Calculated properties

compound; space group; functional; near-Fermi-level density of states (DOS, window half-width ≈ 0.2 eV) [states/eV per atom]
La2NiP2; #139; DFT-LDA; 0.294